Computed values

1. the gas-phase silylation MoO2I2 + Si2H6 → MoO2(SiH3)I + SiH3I: CCSD(T)//ωB97X-D3(BJ) (remark: not checked against measurements; a species has a lower, rearranged form) heat of reaction ΔH at 298 K 41.5 kJ/mol